Compound, System, Theory, Remark, Transition level below conduction band (+1/-1) [eV]
N on O's site in amorphous InGaZnO4 (cooled at 3 K/ps), "at an O site originally bonded to Ga at 1.85 Å, Zn at 1.96 Å, In at 2.16 Å, In at 2.38 Å", hybrid DFT (HSE06), "a learned potential made the glass; not checked against measurements, and a related check on crystals missed; the RPA puts such levels lower in energy; one site in one model", 1.28